{"compound": "RbKNa2Br4", "space_group": "No. 10", "method": "r²SCAN+rVV10 shifted to the HSE06 gap", "n(0)": 1.65, "ε_inf": 2.73, "real refractive index (589 nm)": 1.68, "long-wavelength refractive-index anisotropy": 0.005, "Δn at 589 nm": 0.006, "Abbe number": 37}
{"compound": "TiSiTe6", "space_group": "No. 12", "method": "r²SCAN+rVV10 shifted to the HSE06 gap", "n(0)": 4.86, "ε_inf": 23.7, "real refractive index (589 nm)": 3.76, "long-wavelength refractive-index anisotropy": 2.229, "Δn at 589 nm": 1.035, "absorption threshold for vertical transitions at α = 1 μm⁻¹ [eV]": 0.76}